Computed values

According to r2SCAN meta-GGA, Zr3Ge2 [P4/mbm, tetragonal] has a mean Bader charge (Zr) of 1.10 e and a mean Bader charge (Ge) of -1.65 e.